DFT results

Within DD-RSH-CAM, Ag in an interstitial position (Ag_i) in α-Si3N4 in #159 (remark: this charge state isn't settled) is found to have a shortest Ag–N bond length, q = +1 of 2.33 Å, a shortest Ag–N bond length, q = 0 of 2.41 Å, a shortest Ag–N bond length, q = -1 of 2.51 Å, a shortest Ag–N bond length, q = -4 of 2.45 Å and a shortest Ag–N bond length, q = -5 of 2.48 Å.